1. hexagonal La2O3 (space group P-3m1, trigonal), Sr_La defect, spin magnetic moments of 2 and 1 μB in charge states +1 and 0, respectively: DD-r²SCAN (remark: the same atoms are lower as another defect; the host itself traps this carrier about as well) transition level ε(+/0) measured from the VBM 0.90 eV, transition level ε(+/0) measured down from the CBM 5.13 eV
2. cubic Sc2O3 (space group Ia-3, cubic), F_O–N_O pair, lowest formation energy configuration for each q: r2SCAN (remark: one charge would lose its carrier to a band; not checked against measurements) transition level ε(0/−) measured from the VBM 4.70 eV, ∂(ε(0/-1) − E_VBM)/∂P 20 meV/GPa, pressure coefficient of the depth of the (0/-1) charge transition level below the conduction band edge -12 meV/GPa
3. Al3YN4 (space group Cm, monoclinic), Bi_Y defect, atomically ordered alloy: HSE06 (remark: spin-orbit coupling matters here, and is left out; a charge may not be stable; the host's gap may be too narrow) transition level ε(0/−) measured from the VBM 3.62 eV, transition level ε(0/−) measured down from the CBM 0.11 eV
4. β-Si3N4 (space group P63/m), C on Si's site next to Ge on Si's site, net spin 1 μB at charge +1 and 0 μB at charge 0, in a metastable form at charge 0: DD-r²SCAN transition level ε(+/0) measured from the VBM 1.32 eV, transition level ε(+/0) measured down from the CBM 5.63 eV